Q: What does SCAN give for 1T-TiTe2?
A: The magnetic moment is 0.0 Bohr magnetons per atom.

Task: estimate the DFT-PBEsol result for W18O49 in P2/m.
Answer: magnetic moment 0.0 Bohr magnetons per atom